r2SCAN+rVV10 run on AlMe2(OiPr) adsorbed on Si(111), with one H on each top Si atom, adsorbed as the whole molecule, 0.87 per square nanometre (remark: not checked against measurements; counts from the monomer, though the vapour can be largely dimers) finished: adsorption energy (negative if bound) = -0.47 eV
RPBE-D3//r2SCAN+rVV10 run on HexSH adsorbed on hydroxylated monoclinic HfO2(-111), with 2.3 terminal OH and 2.3 bridging OH per nm², adsorbed as the whole molecule, 0.76 per square nanometre (remark: not checked against measurements) finished: adsorption energy (negative if bound) = -1.22 eV